Calculations on the removal of one surface atom as AlF3(g) on α-Al2O3(0001) (initially bare) after replacement of 10.2 O/nm² with 2 F per O (1.37 nm² surface cell) with r2SCAN+rVV10 (remark: not checked against measurements; a rebuilt layer, which a real surface needn't reach; an upper bound) yield an E_removal (easiest site found, any ligands from the surface) of 3.90 eV.